Computed values

## RbKCl2F2 (space group I4mm)
DFT-r2SCAN results
V_zz at the Rb nucleus: 3.78 ×10²¹ V/m²
Rb-site field-gradient asymmetry parameter: 0.00
magnitude of the Rb quadrupole coupling constant: 12.2 MHz
frequency of the uppermost Rb NQR line: 6.11 MHz
V_zz at the K nucleus: 0.41 ×10²¹ V/m²
K-site field-gradient asymmetry parameter: 0.00